Calculated properties

Task: estimate the PBE0-D3(BJ)//ωB97X-D3(BJ) result for the gas-phase dissociation Pd(allyl)F → Pd(allyl) + F (remark: not checked against measurements).
Answer: energy required to break the bond at T = 0 K 4.33 eV

Task: estimate the r2SCAN-D4//ωB97X-D3(BJ) result for the gas-phase dissociation Mg(NEtMe)(OH) → Mg(OH) + NEtMe (remark: not checked against measurements).
Answer: energy required to break the bond at T = 0 K 2.64 eV

Q: What does CCSD(T)//ωB97X-D3(BJ) give for the vapor-phase elimination of atomic H from SiH$_{2}$F$_{2}$ to give SiHF$_{2}$ (remark: not checked against measurements)?
A: The energy required to break the bond at T = 0 K is 4.11 eV.

Task: estimate the B2GP-PLYP-D3(BJ)//ωB97X-D3(BJ) result for the gas-phase dissociation SbH2(SMe) → SbH(SMe) + H (remark: not checked against measurements).
Answer: energy required to break the bond at T = 0 K 2.56 eV

Task: estimate the B2GP-PLYP-D3(BJ)//ωB97X-D3(BJ) result for the gas-phase dissociation BH(NMe2)2 → B(NMe2)2 + H (remark: not checked against measurements).
Answer: energy required to break the bond at T = 0 K 4.43 eV

Q: What does r2SCAN-D4//ωB97X-D3(BJ) give for the dissociation of gaseous MnO into Mn and O atoms (remark: not checked against measurements)?
A: The energy required to break the bond at T = 0 K is 4.82 eV.

Task: estimate the PBE0-D3(BJ)//ωB97X-D3(BJ) result for the gas-phase dissociation AgF2 → AgF + F (remark: not checked against measurements).
Answer: energy required to break the bond at T = 0 K 2.05 eV

Q: What does r2SCAN-D4//ωB97X-D3(BJ) give for the gas-phase dissociation Cu(nacnac)(NH3) → Cu(nacnac) + NH3 (nacnac: N,N'-dimethyl-2,4-pentanediiminato) (remark: not checked against measurements)?
A: The energy required to break the bond at T = 0 K is 0.78 eV.

Task: estimate the B2GP-PLYP-D3(BJ)//ωB97X-D3(BJ) result for the gas-phase dissociation BF(NH3) → B(NH3) + F (remark: not checked against measurements).
Answer: energy required to break the bond at T = 0 K 7.24 eV

Task: estimate the PBE0-D3(BJ)//ωB97X-D3(BJ) result for the reaction PtOCl2(g) → PtCl2(g) + O(g) (remark: not checked against measurements; a ground state's spin is unsure).
Answer: energy required to break the bond at T = 0 K 2.52 eV

Task: estimate the r2SCAN-D4//ωB97X-D3(BJ) result for the gas-phase dissociation CrCl2 → CrCl + Cl (remark: not checked against measurements).
Answer: energy required to break the bond at T = 0 K 3.83 eV

Q: What does B2GP-PLYP-D3(BJ)//ωB97X-D3(BJ) give for the gas-phase dissociation BMe(PH3) → BMe + PH3 (remark: not checked against measurements; a ground state's spin is unsure)?
A: The energy required to break the bond at T = 0 K is 0.24 eV.